First-principles data

At the r2SCAN+rVV10 level, the (2 0 1) Ga5V2 surface (space group P4/mbm) shows a work function φ of 4.41 eV.

According to r²SCAN, the (3 1 -1) CaK2O4Sn surface (space group C2/m) has an Ead (intact H2, r2SCAN) of -0.09 eV.

At the HSE06 level, BaFeLaO5Zn (space group P4mm) shows a formation energy of -2.44 eV/atom.

According to r²SCAN, BeHfTe (space group P4/nmm) has a ρ_calc of 7.75 g/cc, an energy relative to competing phases of 597 meV/atom, a cohesive energy of 4.20 eV/atom and a D(EF) of 0.15 per eV per atom.